- MgSc2GeO6 in P-3m1, -1.6% biaxial strain in the (0001) plane: SevenNet-l3i5 (machine-learned potential) lowest optical phonon frequency at Γ (imaginary shown as negative) 39.97 cm⁻¹
- chalcopyrite CuBSe$_{2}$ in I$\bar{4}$2d, No. 122, -3% axial strain in the [001] direction: PBEsol lowest optical phonon frequency at Γ (imaginary shown as negative) 68.92 cm⁻¹, average lattice thermal conductivity at room temperature 6.883 W/(m·K), κ$_{L}$ (⊥ c, 300 K) 6.754 W/(m·K), c-axis component of the lattice thermal conductivity tensor at room temperature 7.139 W/(m·K), κ$_{l}$,avg (300 K, no isotope scattering) 7.198 W/(m·K)
- CdZnTe2 in R3m, +6.75% shear strain between [1-100] and [0001]: PBEsol lowest optical phonon frequency at Γ (imaginary shown as negative) 31.56 cm⁻¹
- Hf$_{2}$Zr$_{4}$B$_{3}$C in C2, No. 5: PET-OMAD-S (machine-learned potential) lowest optical phonon frequency at Γ (imaginary shown as negative) 74.74 cm⁻¹
- ordered Cd$_{0.4}$Zn$_{0.6}$Se$_{0.8}$Te$_{0.2}$ in R3m, No. 160, lattice fixed to that of Mg$_{2}$Zn$_{3}$Se$_{4}$Te: PBEsol lowest optical phonon frequency at Γ (imaginary shown as negative) 18.61 cm⁻¹
- Sc4Se3SCl4 in Fmm2, -1% biaxial strain in the (001) plane: HSE06+D3(BJ) lowest optical phonon frequency at Γ (imaginary shown as negative) 82.63 cm⁻¹
- Ba$_{2}$CuAgCd$_{2}$S$_{5}$ in Cm, No. 8, +2.25% biaxial (001) strain at constant perpendicular cell length: HSE06 lowest optical phonon frequency at Γ (imaginary shown as negative) 33.92 cm⁻¹
- antifluorite dimagnesium carbide, under biaxial strain of +1.5% in the (001) plane: HSE06 lowest optical phonon frequency at Γ (imaginary shown as negative) 361.3 cm⁻¹
- Hf$_{4}$RhIn in P4/mmm, No. 123, under biaxial strain of +2.4% in the (001) plane: r2SCAN lowest optical phonon frequency at Γ (imaginary shown as negative) 55.35 cm⁻¹
- CuBiW2O8 in P1, +1% biaxial strain in the (001) plane, other dimensions held: r2SCAN lowest optical phonon frequency at Γ (imaginary shown as negative) 46.89 cm⁻¹, direction-averaged optical dielectric constant 5.888, directionally averaged long-wavelength refractive index 2.426
- SrHN in I4mm: PBEsol lowest optical phonon frequency at Γ (imaginary shown as negative) 211.0 cm⁻¹, direction-averaged optical dielectric constant 4.709, directionally averaged long-wavelength refractive index 2.170
- TiAgAl$_{5}$ in P4/mmm, No. 123: EAM (force field) lowest optical phonon frequency at Γ (imaginary shown as negative) 91.99 cm⁻¹
- Na$_{2}$SrSnCl$_{6}$ in R3, No. 146: B3LYP+SOC lowest optical phonon frequency at Γ (imaginary shown as negative) 69.71 cm⁻¹
- Li3PTeSe3 in Cm, +1.5% biaxial strain in the (100) plane, other dimensions held: r2SCAN lowest optical phonon frequency at Γ (imaginary shown as negative) 48.36 cm⁻¹, direction-averaged optical dielectric constant 5.062, directionally averaged long-wavelength refractive index 2.250
- Si$_{7}$C in Amm2, No. 38, sheared by +3.38% between the [100] and [001] axes: HSEsol lowest optical phonon frequency at Γ (imaginary shown as negative) 90.95 cm⁻¹
- Sc$_{4}$In$_{2}$C in I4/mmm, No. 139: MACE-MPA-0 (machine-learned potential) lowest optical phonon frequency at Γ (imaginary shown as negative) 69.46 cm⁻¹
- τ-manganese aluminum in P4/mmm, No. 123, under biaxial strain of -1.6% in the (110) plane: HSE03 (remark: doubtful) lowest optical phonon frequency at Γ (imaginary shown as negative) 251.3 cm⁻¹
- CdZn$_{5}$S$_{4}$Se$_{2}$ in P3m1, No. 156: MACE-MPA-0+D3(BJ) (machine-learned potential) lowest optical phonon frequency at Γ (imaginary shown as negative) 28.33 cm⁻¹
- AuGaTe$_{2}$ in I$\bar{4}$2d, No. 122, +1.2% axial strain in the [110] direction: PBEsol lowest optical phonon frequency at Γ (imaginary shown as negative) 23.30 cm⁻¹
- BiN$_{2}$F$_{5}$ in Immm, No. 71, lattice fixed to that of SbN$_{2}$F$_{5}$: r2SCAN+D3(BJ) lowest optical phonon frequency at Γ (imaginary shown as negative) 30.38 cm⁻¹
- BaCuBSe$_{3}$ in C2/m, No. 12, under 6 GPa: MACE-MPA-0 (machine-learned potential) lowest optical phonon frequency at Γ (imaginary shown as negative) -35.41 cm⁻¹
- ordered InTe$_{0.5}$S$_{0.5}$ in R3m, No. 160: r2SCAN lowest optical phonon frequency at Γ (imaginary shown as negative) 58.88 cm⁻¹
- barium hexafluoroiridate(IV) in R$\bar{3}$m, No. 166, +1.5% biaxial (11$\bar{2}$0) strain at constant perpendicular cell length: PBEsol lowest optical phonon frequency at Γ (imaginary shown as negative) 21.41 cm⁻¹
- indium monosulfide in R$\bar{3}$m, No. 166, sheared by +1.5% between the [11$\bar{2}$0] and [0001] axes: LDA lowest optical phonon frequency at Γ (imaginary shown as negative) 46.31 cm⁻¹
- trirutile magnesium tantalate, -0.8% axial strain in the [110] direction: MACE-MPA-0+D3(BJ) (machine-learned potential) lowest optical phonon frequency at Γ (imaginary shown as negative) 37.71 cm⁻¹
- ordered In$_{0.2}$Al$_{0.8}$Sb$_{0.2}$As$_{0.8}$ in Imm2, No. 44: r2SCAN lowest optical phonon frequency at Γ (imaginary shown as negative) 54.60 cm⁻¹
- Cd2Pb2BiAs3 in C2, on the lattice of Cd2Sn2BiAs3: PBEsol lowest optical phonon frequency at Γ (imaginary shown as negative) 18.63 cm⁻¹
- Sn$_{4}$PbS$_{2}$Se$_{3}$ in Imm2, No. 44, under 3 GPa: PBEsol lowest optical phonon frequency at Γ (imaginary shown as negative) 13.43 cm⁻¹
- Na2YInO4 in P2/m: SevenNet-l3i5 (machine-learned potential) lowest optical phonon frequency at Γ (imaginary shown as negative) 105.1 cm⁻¹
- AgZn$_{3}$InTe$_{5}$ in P1, No. 1: MACE-MPA-0 (machine-learned potential) lowest optical phonon frequency at Γ (imaginary shown as negative) 33.37 cm⁻¹
- CdPbGeO$_{4}$ in Pmc2$_{1}$, No. 26, under biaxial strain of +0.8% in the (100) plane: r2SCAN lowest optical phonon frequency at Γ (imaginary shown as negative) 62.83 cm⁻¹
- copper(I) tetracyanoborate in P$\bar{4}$3m, No. 215: HSE06 lowest optical phonon frequency at Γ (imaginary shown as negative) 89.95 cm⁻¹